Calculated properties

Formula & Space group & System & Theory & E_surf [J/m^2] \\
\hline
(310)-oriented Hf2Ni surface & I4/mcm & ISPIN = 1 & r2SCAN & 2.08 \\
(331)-oriented NiGaSi surface & F-43m & ISPIN = 1 & r2SCAN & 1.49 \\